DFT results

crystal & space group & system & theory & remark & VBM depth below vacuum [eV] \\
\hline
laurionite-type BaHOCl & - & (010) face, 9.5 Å thick layer & HSE12 & - & 6.94 \\
strontium lead telluride (Sr3PbTe4) & P4/mmm, No. 123 & (110) face, 9.8 Å thick layer & HSE06 hybrid DFT & - & 4.82 \\
Cs2RuO2Cl4 & I4/mmm, No. 139 & (100) face, 10.9 Å thick layer & HSE06 hybrid DFT & - & 7.47 \\
SnGeO4 & C2/m & (001) surface, 7.4 Å film & HSE12 & - & 9.85 \\
ordered Mg0.5Cd0.5S & R3m, No. 160 & (11-20) face, 4.1 Å thick layer & DFT (PBEsol) & - & 6.29 \\
nickel bismuth oxide (NiBiO4) & I4_1md, No. 109 & (110) face, 4.7 Å thick layer & WC & - & 6.60 \\
potassium copper hydride (KCuH2) & C2/m, No. 12 & (110) face, 12.5 Å thick layer & r2SCAN meta-GGA & - & 3.21 \\
MgS2C2O6F6 & R-3, No. 148 & sheet, 1 monolayer & TASK & - & 8.56 \\
iron diindium tetraselenide & I-42m, No. 121 & (101) face, 15.4 Å thick layer & HSE06 hybrid DFT & doubtful: this k-mesh is coarse for a metal & 6.29 \\
TiSn3S3Se5 & Pm & sheet, 2 layers & HSE06+D3 & doubtful & 6.65 \\
La2TaN3O & Immm, No. 71 & (100) face, 9.9 Å thick layer & HSE06 hybrid DFT & - & 3.37 \\
indium aluminum selenide (InAlSe3) & - & neutral V_{Se} defect (next to 3 Al) in a sheet, calculated in a cell of 45 atoms & DFT-LDA & doubtful & 6.38 \\